Simulation summary

Calculations on calcium metasilicate-walstromite with r2SCAN yield an ε_elec from r2SCAN of 2.80.
With r2SCAN, we obtain for hexagonal antiperovskite Ba₃SbN an ε_elec from r2SCAN of 9.00.
Calculations on AgTaWO6 in R3 with r2SCAN yield an ε_elec from r2SCAN of 5.92.
With r2SCAN, we obtain for tetragonal MgCa₂Ge₂O₇ in P-42₁m an ε_elec from r2SCAN of 2.97.
With r2SCAN, we obtain for orthorhombic CaSiAsP in I2₁2₁2₁ an ε_elec from r2SCAN of 9.01.
Calculations on tetragonal ZnBaAsF in P4/nmm with r2SCAN yield an ε_elec from r2SCAN of 6.95.
With r2SCAN, we obtain for orthorhombic Pb₂SrO₃ in Pnma an ε_elec from r2SCAN of 4.94.
Calculations on orthorhombic Hg₅O₄Cl₂ in Ibam with r2SCAN yield an ε_elec from r2SCAN of 5.33.